First-principles data

When undoped SiO2 (amorphous, fused silica) is measured, the band gap is 9.0 eV (298 K). When Li substituting for Si in SiO2 [P6322] (1 in 12) is calculated with evGW@r2SCAN (remark: doubtful), the theoretical widest band gap in the vicinity of the Fermi level is 3.924 eV and the theoretical E_LUMO − E_HOMO is 3.924 eV.

When GaNiFe2 [I4/mmm, tetragonal] is calculated with DFT (LDA) (remark: doubtful: it includes the strain energy of another functional's geometry), the ΔEf is -0.16 eV atom⁻¹.

We ran GAM on a neutral vacancy on the Se sublattice (site 4 of 5) in a sheet of Ga6Se5S (supercell of 36 atoms) (remark: doubtful) and found that its ionization potential is 5.39 eV.

When the FeNaGe2O6 pyroxene(001) surface (t_film = 5.3 Å) is calculated with PBEsol+DMFT (remark: not the ground state), the maximum PM-phase persistent d-shell moment is 4.724 μ_B and the max. instantaneous d moment is 4.750 μ_B.

When the Zn2Ag5Ba(010) surface [Immm, orthorhombic] (t_film = 11.4 Å) is calculated with mBEEF, the D(E) averaged from about 0.2 eV below to about 0.2 eV above EF is 0.381 states/eV per atom.

We ran DFT-HSE06 on Pd at the Ge position in α-cristobalite germanium dioxide (site fraction 1/8) and found that its substitution energy E_sub is 7.15 eV.

We ran r2SCAN+D3(BJ)-ATM on the (100) surface of CdZn2STe2 [I-4m2] (6.3 Å film) and found that its ionization potential is 5.30 eV.

When the AlNb4C2P(11-20) surface [P-6m2, hexagonal] (t_film = 7.9 Å) is calculated with BEEF-vdW, the electron work function is 3.97 eV.

We ran r2SCAN+rVV10 on Zn2SnCaO4 [Pmm2, orthorhombic] (remark: doubtful: it includes the strain energy of another functional's geometry) and found that its ΔEf is -1.86 eV atom⁻¹.

When gallium niobate [P2/c, monoclinic] is calculated with DFT-PBEsol, the modulus of rigidity (Hill average) is 78.88 GPa, the isotropic Young's modulus in the Voigt–Reuss–Hill (VRH) scheme is 209.7 GPa, the Γ-point frequency of the computational cell's topmost phonon branch is 807.9 cm-1, the isotropic Poisson ratio (VRH) is 0.329, the longitudinal sound velocity vl (polycrystalline) is 7.230 km/s and the polycrystalline transverse sound velocity is 3.651 km/s.

When a (010) surface slab of Cu5Rh (approx. thickness 7 Å, Pt instead of the outermost Cu) is calculated with DFT-PBEsol, the D(E) averaged from about 0.2 eV below to about 0.2 eV above EF is 1.076 states/eV per atom.

When the SnPdZr(001) surface [Pnma, orthorhombic] (t_film = 11.8 Å) is calculated with vdW-DF2 (remark: doubtful: it includes the strain energy of another functional's geometry), the surface energy σ is 0.87 J/m2.